{"compound": "ordered Cd0.2Hg0.8S0.4Se0.6", "space_group": "No. 44", "system": "neutral Hg self-interstitial, 30-atom cell, from the pure elements", "method": "HSE06", "remark": "doubtful: it includes the strain energy of another functional's geometry", "formation energy [eV]": 2.07}
{"compound": "Mg2 O7 Zn5", "space_group": "No. 44", "system": "neutral vacancy on the Zn sublattice (site 3 of 3), 28-atom cell", "method": "M06-SX", "calculated widest gap near the Fermi level [eV]": 1.637, "calculated gap between filled and empty levels [eV]": 0.000, "net spin moment of the cell [μB]": 1.999, "largest spin moment on one atom [μB]": 0.411}